Compound; Space group; Method; Result
Ca₈Ga₂Si; C2/m, No. 12; r2SCAN meta-GGA; "average partial charge on calcium by Bader partitioning 1.16 e; average partial charge on gallium by Bader partitioning -3.10 e; average partial charge on silicon by Bader partitioning -3.07 e"
Rb2Tl3InBr6; C2/m; r²SCAN+rVV10; "average partial charge on rubidium by Bader partitioning 0.83 e; average partial charge on thallium by Bader partitioning 0.67 e; average partial charge on indium by Bader partitioning 0.72 e; average partial charge on bromine by Bader partitioning -0.73 e"
C₂₈H₁₂F₂I₂N₄S₁₂; P1̄, No. 2; r²SCAN+rVV10; "average partial charge on carbon by Bader partitioning 0.05 e; average partial charge on hydrogen by Bader partitioning 0.12 e; average partial charge on nitrogen by Bader partitioning -1.30 e; average partial charge on sulfur by Bader partitioning 0.27 e; average partial charge on iodine by Bader partitioning 0.33 e; average partial charge on fluorine by Bader partitioning -0.69 e"
Sr₂Pt₃AgGa₄; P4̄m2, No. 115; r2SCAN meta-GGA; "average partial charge on strontium by Bader partitioning 1.44 e; average partial charge on platinum by Bader partitioning -1.35 e; average partial charge on silver by Bader partitioning -0.38 e; average partial charge on gallium by Bader partitioning 0.39 e"
Y₄AlGe₃; Pmm2, No. 25; r2SCAN meta-GGA; "average partial charge on yttrium by Bader partitioning 1.52 e; average partial charge on aluminum by Bader partitioning -0.68 e; average partial charge on germanium by Bader partitioning -1.80 e"
Mg₆Zn₇; R3̄m, No. 166; r2SCAN meta-GGA; average partial charge on zinc by Bader partitioning -0.98 e
RbKHg₂As₂; P3̄m1, No. 164; r²SCAN+rVV10; "average partial charge on rubidium by Bader partitioning 0.77 e; average partial charge on potassium by Bader partitioning 0.79 e; average partial charge on mercury by Bader partitioning -0.11 e; average partial charge on arsenic by Bader partitioning -0.67 e"
NbWO5; C2/c; r²SCAN+U; "average partial charge on niobium by Bader partitioning 2.92 e; average partial charge on tungsten by Bader partitioning 2.95 e; average partial charge on oxygen by Bader partitioning -1.17 e"
BaAg₂VSe₃S; P1, No. 1; r²SCAN+rVV10; "average partial charge on silver by Bader partitioning 0.31 e; average partial charge on barium by Bader partitioning 1.49 e; average partial charge on vanadium by Bader partitioning 1.46 e; average partial charge on selenium by Bader partitioning -0.87 e; average partial charge on sulfur by Bader partitioning -0.96 e"
Rb₂CoMnS₄; Fddd, No. 70; r²SCAN+rVV10; "average partial charge on rubidium by Bader partitioning 0.83 e; average partial charge on cobalt by Bader partitioning 0.86 e; average partial charge on manganese by Bader partitioning 1.14 e; average partial charge on sulfur by Bader partitioning -0.91 e"
TlSrBr₃; P2₁/m, No. 11; r²SCAN+rVV10; "average partial charge on thallium by Bader partitioning 0.70 e; average partial charge on strontium by Bader partitioning 1.58 e; average partial charge on bromine by Bader partitioning -0.76 e"
CaFeO₂; P4̄2₁m, No. 113; r²SCAN+U; "average partial charge on calcium by Bader partitioning 1.56 e; average partial charge on iron by Bader partitioning 1.28 e; average partial charge on oxygen by Bader partitioning -1.42 e"
AuSn₂; R3̄m, No. 166; r2SCAN meta-GGA; "average partial charge on gold by Bader partitioning -0.92 e; average partial charge on tin by Bader partitioning 0.46 e"
potassium trithionate (K₂S₃O₆); Pnma, No. 62; r2SCAN meta-GGA; "average partial charge on potassium by Bader partitioning 0.91 e; average partial charge on sulfur by Bader partitioning 2.19 e; average partial charge on oxygen by Bader partitioning -1.39 e"
Rb3Ca2BiO6; C2/m; r2SCAN meta-GGA; "average partial charge on rubidium by Bader partitioning 0.82 e; average partial charge on calcium by Bader partitioning 1.57 e; average partial charge on bismuth by Bader partitioning 2.44 e; average partial charge on oxygen by Bader partitioning -1.34 e"
TiPdAg; P4/nmm, No. 129; r2SCAN meta-GGA; "average partial charge on titanium by Bader partitioning 0.94 e; average partial charge on palladium by Bader partitioning -0.92 e; average partial charge on silver by Bader partitioning -0.01 e"
Rh₈PdPt₂; C2/m, No. 12; r2SCAN meta-GGA; "average partial charge on rhodium by Bader partitioning 0.07 e; average partial charge on palladium by Bader partitioning -0.08 e; average partial charge on platinum by Bader partitioning -0.26 e"
Er₅Bi₃; Pnma, No. 62; r²SCAN+rVV10; "average partial charge on erbium by Bader partitioning 1.12 e; average partial charge on bismuth by Bader partitioning -1.87 e"
Tl₃BiTe; P2₁/m, No. 11; r²SCAN+rVV10; "average partial charge on thallium by Bader partitioning 0.29 e; average partial charge on bismuth by Bader partitioning -0.16 e; average partial charge on tellurium by Bader partitioning -0.70 e"
LaRhGeF; P4/nmm; r2SCAN meta-GGA; "average partial charge on lanthanum by Bader partitioning 1.87 e; average partial charge on rhodium by Bader partitioning -0.67 e; average partial charge on germanium by Bader partitioning -0.35 e; average partial charge on fluorine by Bader partitioning -0.86 e"
Hf₁₁N₁₂; P1̄, No. 2; r2SCAN meta-GGA; "average partial charge on hafnium by Bader partitioning 2.12 e; average partial charge on nitrogen by Bader partitioning -1.94 e"
YNiRu2C; P4/mmm; r2SCAN meta-GGA; "average partial charge on yttrium by Bader partitioning 1.63 e; average partial charge on nickel by Bader partitioning 0.02 e; average partial charge on ruthenium by Bader partitioning -0.28 e; average partial charge on carbon by Bader partitioning -1.09 e"
HfZrFe; C2/m, No. 12; r2SCAN meta-GGA; "average partial charge on hafnium by Bader partitioning 0.94 e; average partial charge on zirconium by Bader partitioning 0.74 e; average partial charge on iron by Bader partitioning -1.67 e"
Ca₆Ag₁₆P; Im3̄m, No. 229; r2SCAN meta-GGA; "average partial charge on calcium by Bader partitioning 1.43 e; average partial charge on silver by Bader partitioning -0.40 e; average partial charge on phosphorus by Bader partitioning -2.10 e"